Crystal & Symmetry & System & Theory & Surface formation energy [J/m²] \\
\hline
(40-5)-oriented Y2S3 surface & C2/m & - & r²SCAN & 0.55 \\
Ag3Mg2AuGe2Te8 & P-4 & (102) surface & r2SCAN+rVV10 & 0.42 \\